First-principles data

crystal & functional & remark & ΔE_ads from the free atom (negative = exothermic) [eV] \\
\hline
a single W adatom on two layers of pseudomorphic Ta on W(110) & RPBE & the same calculation in r2SCAN+rVV10 missed its lab check on metal adatoms; the added element's arrangement is assumed & -5.666 \\
a single Ru adatom on one layer of pseudomorphic Mo on Ru(0001) & GGA-PBEsol & the same calculation in r2SCAN+rVV10 missed its lab check on metal adatoms; the added element's arrangement is assumed & -7.248 \\
single Mo adatom on 1 ML pseudomorphic Zn/Cu(111) & GGA-PBEsol & the same calculation in r2SCAN+rVV10 missed its lab check on metal adatoms; functionals disagree on its spin; the added element's arrangement is assumed & -3.000 \\
a single Rh adatom on Rh(111) with Pt in a quarter of its top layer & r²SCAN+rVV10 & this method missed its lab check on metal adatoms; functionals disagree on its spin; the slab's magnetism may be an artefact; the added element's arrangement is assumed & -4.095 \\
one adsorbed Al atom on an Mo(110) substrate & GGA-PBEsol & the same calculation in r2SCAN+rVV10 missed its lab check on metal adatoms & -4.207 \\
one adsorbed W atom on an Ir(111) substrate & GGA-PBEsol & the same calculation in r2SCAN+rVV10 missed its lab check on metal adatoms & -7.414 \\
single Cu adatom on Ta(110) with W in a quarter of its top layer & RPBE & the same calculation in r2SCAN+rVV10 missed its lab check on metal adatoms; the added element's arrangement is assumed & -3.267 \\
a single Cu adatom on Co(0001) with Au in a quarter of its top layer & r²SCAN+rVV10 & this method missed its lab check on metal adatoms; the added element's arrangement is assumed & -3.564 \\